## As$_{2}$O$_{3}$, 2D sheet
DFT-PBEsol results
lattice parameter a: 4.503 angstrom
lattice parameter b: 6.771 angstrom
⟨d$_{NN}$⟩: 1.802 angstrom
thickness between the outermost atoms: 3.935 angstrom